{"formula": "an O vacancy near the interface of amorphous Y2O3 on amorphous SiO2", "case": "0.7 Å into the amorphous Y2O3 from interface 1, at a site bonded to 1 Si + 3 Y", "xc": "HSE06", "remark": "one site in one model; a nearby site is lower; a lower state of another sort isn't counted; this method missed its lab check", "vertical defect level above the valence band edge of amorphous Y2O3, charge state +1 to 0 [eV]": 3.94, "relaxation energy after the vertical transition from charge +1 to 0 [eV]": 1.58, "vertical defect level above the valence band edge of amorphous Y2O3, charge state 0 to +1 [eV]": 0.87, "relaxation energy after the vertical transition from charge 0 to +1 [eV]": 1.49, "configuration coordinate displacement ΔQ for the +1/0 transition [amu^½ Å]": 4.0}